Calculated properties

Compound; Space group; System; Method; Remark; Result
AlN; F-43m; cleavage on the (110) plane, cut between atomic planes 1.54 Å apart, with Al and N outermost on both sides; r2SCAN meta-GGA; -; "traction (at a rigid opening of 1.05 Å) 33.0 GPa; traction (at a rigid opening of 1.4 Å) 21.7 GPa; traction (at a rigid opening of 1.9 Å) 10.5 GPa; traction (at a rigid opening of 2.6 Å) 3.64 GPa; traction (at a rigid opening of 3.6 Å) 0.83 GPa"
Ru; P63/mmc; cleavage through a sheet of Co on Ru sites in the (0001) plane, 15.79 Co per nm² or 1 per primitive cell of the plane, neutral cell, cut between atomic planes 2.13 Å apart; r2SCAN meta-GGA; -; "traction (at a rigid opening of 0.25 Å) 24.3 GPa; traction (at a rigid opening of 0.45 Å) 31.1 GPa; traction (at a rigid opening of 0.65 Å) 32.6 GPa; traction (at a rigid opening of 0.9 Å) 29.5 GPa; traction (at a rigid opening of 1.4 Å) 17.1 GPa; traction (at a rigid opening of 2.2 Å) 6.38 GPa"
TiN (titanium nitride); Fm3̄m; cleavage along a (100) plane doped with Fe at Ti sites, 2.79 Fe/nm² (1 per 4 in-plane primitive cells), charge-neutral cell, cleaved between planes 2.12 Å apart, Ti and N in the outermost layer of both faces; r2SCAN meta-GGA; -; "traction (at a rigid opening of 0.25 Å) 28.6 GPa; traction (at a rigid opening of 0.38 Å) 30.9 GPa; traction (at a rigid opening of 0.45 Å) 30.6 GPa; traction (at a rigid opening of 0.65 Å) 26.5 GPa; traction (at a rigid opening of 0.9 Å) 19.3 GPa; traction (at a rigid opening of 1.4 Å) 8.16 GPa"
TiB₂ (titanium diboride); P6/mmm; brittle cleavage parallel to the (101̄1) crystallographic plane, AlB₂ type structure, separation across a 1.36 Å gap, B/B terminations; r2SCAN meta-GGA; -; "traction (at a rigid opening of 0.15 Å) 32.7 GPa; traction (at a rigid opening of 0.3 Å) 49.4 GPa; traction (at a rigid opening of 0.45 Å) 55.7 GPa; traction (at a rigid opening of 0.52 Å) 56.3 GPa; traction (at a rigid opening of 0.6 Å) 55.6 GPa; traction (at a rigid opening of 0.8 Å) 50.0 GPa"
Rh (rhodium); Fm3̄m; cleavage along a (111) plane doped with Nb at Rh sites, Nb coverage 4.0 atoms nm⁻² or 1 per 4 primitive 1×1 cells, no net cell charge, cleavage through a 2.19 Å interlayer gap; r2SCAN meta-GGA; r2SCAN probably overstates the clean faces' magnetism; traction (at a rigid opening of 2.2 Å) 5.56 GPa
RuO₂ (ruthenium dioxide); P4₂/mnm; brittle cleavage parallel to the (101) crystallographic plane, structure type: rutile, bulk interlayer distance at the cut: 0.99 Å, termination: O on each side; r2SCAN meta-GGA; alternating moments, which are left out, would lower it; "traction (at a rigid opening of 1.05 Å) 16.5 GPa; traction (at a rigid opening of 1.4 Å) 8.80 GPa; traction (at a rigid opening of 1.9 Å) 3.68 GPa; traction (at a rigid opening of 2.6 Å) 1.16 GPa; traction (at a rigid opening of 3.6 Å) 0.18 GPa"
BeTe (beryllium telluride); F4̄3m; brittle cleavage parallel to the (111) crystallographic plane, cleavage between adjacent Be and Te planes spaced 2.45 Å apart; r2SCAN meta-GGA; -; "traction (at a rigid opening of 1.05 Å) 11.9 GPa; traction (at a rigid opening of 1.4 Å) 10.0 GPa; traction (at a rigid opening of 1.9 Å) 7.05 GPa; traction (at a rigid opening of 2.6 Å) 2.70 GPa; traction (at a rigid opening of 3.6 Å) 0.73 GPa"
SiO2; P41212; cleavage on the (101) plane, α-cristobalite structure, cut between atomic planes 0.43 Å apart, with O outermost on both sides; r2SCAN meta-GGA; -; "traction (at a rigid opening of 0.15 Å) 25.4 GPa; traction (at a rigid opening of 0.3 Å) 35.6 GPa; traction (at a rigid opening of 0.45 Å) 38.1 GPa; traction (at a rigid opening of 0.6 Å) 36.7 GPa; traction (at a rigid opening of 0.8 Å) 32.3 GPa; traction (at a rigid opening of 1.05 Å) 25.8 GPa"